Simulation summary

When the reaction HCHO* → HCO* + H* on Ru(0001) precovered with 3.1 Me-amd per nm² (1.59 nm² cell, Me-amd: N,N'-dimethylacetamidinate) is calculated with RPBE//rev-vdW-DF2 (remark: an adsorbed state may be short-lived), the reverse activation barrier from the separately adsorbed products is 0.12 eV.
We ran rev-vdW-DF2 on H₂(ads) → 2 H(ads) on Ir(111) with 5.8 preadsorbed N atoms per nm² (supercell area of 1.03 nm²) (remark: this method missed its lab check on clean surfaces' barriers; the saddle is mainly another motion than the bond's breaking) and found that its reverse activation barrier from the separately adsorbed products is 0.88 eV and its energy of the transition state relative to the gas-phase reactant is -0.05 eV.